Computed values

| compound | space group | case | method | remark | result |
|---|---|---|---|---|---|
| HfB2 | P6/mmm | Os migration by the interstitial mechanism | PBEsol on r2SCAN geometries | not checked against measurements | migration barrier within the (001) plane 3.34 eV; upper bound on the migration barrier for three-dimensional diffusion 4.06 eV; energy of the true interstitial relative to the lowest-energy configuration, in which it occupies a host site 2.98 eV; activation energy for migration as a true interstitial, with no stop on a host atom's site 0.37 eV |
| theta-aluminium oxide | C2/m | interstitial Mo (Mo_{i}) diffusion, path: the lowest for long-range travel along one line, charge +2 | r2SCAN | not checked against measurements | migration energy ΔEm 0.84 eV |
| diffusion of the pair of substitutional Ni and a vacancy on Si sites along the (114)[1-10] symmetric tilt grain boundary in C11b WSi2 | - | - | PBEsol | not checked against measurements | Em along [1-10] 1.84 eV; Em along [22-1] 4.30 eV; lowest activation energy for migration along the boundary minus that in the bulk 1.29 eV |
| Ta (tantalum metal) | Im-3m | vacancy-assisted diffusion of substitutional Pd on Ta sites, path: the lowest for long-range travel | PBEsol | - | migration energy ΔEm 1.41 eV |
| TiSi2 | Cmcm | Ag migration by the vacancy mechanism, on Ti's site, paired with a vacancy of Ti, axes a < c < b | RPBE on r2SCAN geometries | not checked against measurements; an upper bound; activation energies built on it missed their lab check | Em along [001] 4.01 eV; in-plane (010) migration barrier, upper bound 4.95 eV; energy of the highest solute–vacancy exchange transition state above the lowest-energy solute–vacancy pair 2.92 eV |
| Ag (elemental silver) | Fm-3m | Ca diffusion via vacancies, substitutional on the Ag site, paired with V_Ag | RPBE on r2SCAN geometries | not checked against measurements | migration barrier in all three dimensions 0.48 eV; energy of the highest solute–vacancy exchange transition state above the lowest-energy solute–vacancy pair 0.19 eV; solute–vacancy binding energy (positive = attractive) 0.15 eV |
| MoC (molybdenum monocarbide) | P-6m2 | Zn diffusion via vacancies, substitutional on the Mo site, paired with V_Mo | optB86b-vdW on r2SCAN geometries | not checked against measurements; activation energies built on it missed their lab check | migration barrier within the (001) plane 2.88 eV; upper bound on the migration barrier for three-dimensional diffusion 3.63 eV; energy of the highest solute–vacancy exchange transition state above the lowest-energy solute–vacancy pair 1.31 eV |
| OsAl | Pm-3m | Pt diffusion via vacancies, substitutional on the Al site, paired with V_Al | optB86b-vdW on r2SCAN geometries | not checked against measurements; a lower, disordered structure isn't counted; an upper bound; activation energies built on it missed their lab check | migration barrier in all three dimensions 4.03 eV; energy of the highest solute–vacancy exchange transition state above the lowest-energy solute–vacancy pair 1.52 eV |
| diffusion of the pair of substitutional S and a vacancy on Ir sites along the Σ5 (310)[001] symmetric tilt grain boundary in CsCl-type IrAl | - | - | PBEsol | not checked against measurements; a lower path may exist | Em along [001] 2.36 eV |
| IrO2 (iridium dioxide) | P42/mnm | Co diffusion via vacancies, substitutional on the Ir site, paired with V_Ir | optB86b-vdW on r2SCAN geometries | not checked against measurements; a lower path may be missing; activation energies built on it missed their lab check | Em along [1-10] 4.06 eV; upper bound on the migration barrier for three-dimensional diffusion 4.06 eV; energy of the highest solute–vacancy exchange transition state above the lowest-energy solute–vacancy pair 2.10 eV |
| diffusion of the pair of substitutional O and a vacancy on N sites along the Σ7 (21-30) twin boundary in WC-type TaN | - | - | RPBE | not checked against measurements | Em along [0001] 3.58 eV; Em along [4-510] 4.69 eV; lowest activation energy for migration along the boundary minus that in the bulk 0.06 eV; migration barrier in the easiest direction minus the bulk's, plus the segregation energy -3.90 eV |
| α-quartz GeO2 | P3121 | In migration by the interstitial mechanism, path: the lowest for long-range travel along one line, charge +3 | r2SCAN | an unconfirmed saddle; not checked against measurements | migration energy ΔEm 0.44 eV |